| crystal | space group | system | theory | remark | result | expt. |
|---|---|---|---|---|---|---|
| ZnGaSnAs3 | Imm2 | - | DFT (r2SCAN) | - | ΔHf -0.29 eV atom⁻¹ | - |
| RhCs3O4 | I4/mmm | - | optB88-vdW | - | N(E) within ~0.2 eV of EF 0.501 states/eV per atom; spin polarization near EF 99.51 %; largest atomic spin magnetic moment 0.898 μ_B | - |
| Au4AlGa3O8 | P1 | - | GW (G0W0 from HSE06) | - | computed band-gap energy 1.60 eV | - |
| AgLaSb | P63/mmc | - | PET-OMat-S (machine-learned potential) | - | bulk modulus K 52 GPa | - |
| AgMnSc2C | P4/mmm | applied [001]–[110] shear of +0.75% | DFT (r2SCAN) | - | computed band-gap energy 0.00 eV | - |
| K2CsAsO4 | I-42m | - | hybrid DFT (HSE06) | - | average volume per atom 20.6 Å³ per atom | - |
| LiNaK4B2P4 | Cm | - | DFT (PBEsol) | - | ΔHf -0.38 eV atom⁻¹ | - |
| Li2Na2Rb2SbP | Pm | - | DFT (PBEsol) | - | mass per unit volume 2.543 g cm⁻³; average nearest-neighbor distance 2.841 Å; length of lattice vector a 6.423 Å; length of lattice vector b 5.505 Å; c-axis length 7.115 Å; lattice parameter β (conventional cell) 95.44 degrees | - |
| NiAg2Ir | I4/mmm | - | OFR2 | - | mean Fermi speed 2.141 10⁵ m/s; spin polarization near EF -61.16 %; largest atomic spin magnetic moment 0.571 μ_B | - |
| Zn2PbMgSe2S2 | Cm | - | hybrid DFT (HSE06) | - | computed lowest direct bandgap 2.715 eV; hole eff. mass (directional harmonic avg.) 0.652 m0 | - |
| Ta3VCrN5 | R3m | - | PBEsol+DMFT | - | maximum PM-phase persistent d-shell moment 2.460 μ_B; maximum short-time (τ = 0) d-shell moment 2.786 μ_B | - |
| SnZn2Pt3 | P-3m1 | - | DFT (PBEsol) | - | average volume per atom 15.4 Å³ per atom | - |
| C8H4N2S2 | P21/c | - | rVV10 | - | ΔHf -0.01 eV atom⁻¹ | - |
| BiLa | P4/mmm | pressure: 3 GPa | hybrid DFT (HSE06) | doubtful | mean Fermi speed 2.584 10⁵ m/s | - |
| InBN2 | P3m1 | - | rMS-RPBEl | - | electron effective mass 0.16 m0 | - |
| AlRh2Ti | Fm-3m | - | hybrid DFT (HSE06) | - | average volume per atom 13.9 Å³ per atom | - |
| HfHg3Se2Br6 | P21/c | - | hybrid DFT (HSE06) | - | computed band-gap energy 3.07 eV | - |
| SnInCuTeSe3 | P1 | +1.2% [010] uniaxial strain | hybrid DFT (HSE06) | - | computed lowest direct bandgap 1.256 eV; strain energy Es 0.326 meV atom⁻¹; uniaxial stress (+ tensile, − compressive) 0.330 GPa | - |
| PdY2Ge | P21/m | - | MACE-MPA-0 (machine-learned potential) | - | bulk modulus K 75 GPa | - |
| In4Rh2Mn | P4/mmm | - | DFT (r2SCAN) | - | N(E) within ~0.4 eV of EF 0.432 states/eV per atom; isotropic shear modulus μ (Hill approximation) 44.34 GPa; Young's modulus (Voigt–Reuss–Hill average) 117.9 GPa; elastic stiffness constant C11 199.6 GPa; elastic stiffness constant C12 46.68 GPa; elastic stiffness constant C13 101.4 GPa | - |
| lonsdaleite Si | - | applied [11-20]–[0001] shear of +1.5% | DFT (LDA) | doubtful: the gap is so narrow that the bands may be inverted | electron effective mass 0.27 m0 | unstrained Si (phase not stated): electron mass 0.19 m_e (smallest effective mass) |
| GaAg8 | I4/mmm | - | PBEsol+SOC | - | N(E) within ~0.2 eV of EF 0.305 states/eV per atom | - |
| CdBH5 | C2/c | -1% biaxial strain in the (001) plane | SOGGA | - | hole eff. mass (directional harmonic avg.) 0.794 m0; strain energy Es 0.372 meV atom⁻¹; mean in-plane normal stress in the tension-positive convention -0.395 GPa | - |
| Sn3InAu3 | R-3 | - | PET-OMat-S (machine-learned potential) | - | average volume per atom 25.9 Å³ per atom | - |
| Cu2ZnCdGa2S6 | P1 | -1.2% biaxial strain in the (001) plane | hybrid DFT (HSE06) | - | average volume per atom 19.8 Å³ per atom | - |
| Al2Cr3HfC2 | P3m1 | - | r2SCAN+rVV10 | - | N(E) within ~0.2 eV of EF 0.571 states/eV per atom | - |
| Cu2CsP | I41/amd | pressure: 1 GPa | hybrid DFT (HSE06) | - | computed lowest direct bandgap 1.976 eV | - |
| HfW2ZrC4 | C2/m | - | DFT (PBEsol) | - | N(E) within ~0.2 eV of EF 0.285 states/eV per atom | - |
| Ir3Si | I4/mcm | - | DFT (PBEsol) | - | average volume per atom 13.6 Å³ per atom | - |
| MgFe2MnN | P4/mmm | (001) in-plane biaxial strain of -1% | DFT (PBEsol) | - | strain perpendicular to the (001) plane 0.577 % | - |
| Pb2TlF5 | I4/mmm | - | r2SCAN+rVV10 | - | hole eff. mass (directional harmonic avg.) 0.941 m0; isotropic shear modulus μ (Hill approximation) 20.17 GPa; Young's modulus (Voigt–Reuss–Hill average) 51.98 GPa; elastic stiffness constant C11 111.5 GPa; elastic stiffness constant C12 45.60 GPa | - |
| Al5Ga3N7As | P3m1 | - | DFT (PBEsol) | - | average volume per atom 12.3 Å³ per atom | - |